Computed values

At the DFT (PBEsol) level, TaVS2Se2 [P3m1, No. 156] shows an average DOS within approximately ±0.2 eV of the Fermi level of 0.640 states/eV per atom, a spin polarisation near the Fermi level of -18.19 % and a largest on-site spin moment of 0.671 μ_B.
According to r2SCAN meta-GGA, C3Si2 [R3m, No. 160] ((0001)-plane biaxial strain: +1%) has a calculated energy band gap of 0.71 eV.
According to r2SCAN meta-GGA, KSnP [P63mc, No. 186] has a C13 of 15.90 GPa, a C33 of 48.93 GPa, a C44 of 18.21 GPa, an isotropic Poisson ratio (VRH) of 0.230, a longitudinal acoustic velocity (polycrystalline average) of 4.133 km s⁻¹ and a polycrystalline transverse sound velocity of 2.446 km s⁻¹.
According to SCAN, In2GeSiO7 [Cm, No. 8] ((001)-plane biaxial strain: +3%) (remark: doubtful) has a hole conductivity effective mass (directional harmonic mean) of 6.961 m_0.